Calculated properties

formula; symmetry; case; theory; remark; substitution energy [eV]
tetragonal titanium diantimonide; I4/mcm; Zr dopant on a Ti site, 1-in-8 replacement; WC; doubtful: it includes the strain energy of another functional's geometry; -0.34
LaCu2Si2; I4/mmm; Pt substituting for Cu, 1 in 10; MACE-MPA-0 (machine-learned potential); -; -1.30
trigonal W2Mo2S7Te; P3m1; N dopant on a S site (site 1 of 7), 1-in-21 replacement; rVV10; -; 1.87
orthorhombic Ta5NbN6; Pmm2; O dopant on a N site (site 3 of 4), 1-in-12 replacement; MACE-MPA-0 (machine-learned potential); -; -0.34
TiMoAl6; P4/mmm; Zr substituting for Ti, under -1.2% of biaxial strain in the (001) plane, 1 in 4; PBE; doubtful: it includes the strain energy of another functional's geometry; 0.10
trigonal TaNbC; P3m1; Mo dopant on a Ta site, 1-in-9 replacement; SevenNet-l3i5 (machine-learned potential); -; 0.77
PbFI; -; Bi dopant on a Pb site in a sheet, biaxially strained in plane by +1.5%, doped at 1 in 8; MACE-MPA-0 (machine-learned potential); -; 1.47
Au2In3Sn; R3m; Cd substituting for Sn, 1 in 4; PET-MAD-S 1.6 (machine-learned potential); -; -0.29
rhombohedral CdSnPSb; R3m; Se dopant on a P site, 1-in-7 replacement; LDA; doubtful: it includes the strain energy of another functional's geometry; -0.87
monoclinic ordered Cd0.4Zn0.6S; Cm; Cu dopant on a Zn site (site 2 of 3), 1-in-9 replacement; PBEsol; -; 1.72
trigonal ordered Ge0.375Si0.625; P3m1; Ga dopant on a Ge site (site 3 of 3), 1-in-12 replacement; SevenNet-0 (machine-learned potential); -; 0.18
tetragonal MgZnAl4O8; I-4m2; Pb dopant on an Al site, 1-in-8 replacement; MACE-MPA-0+D3(BJ) (machine-learned potential); -; 7.71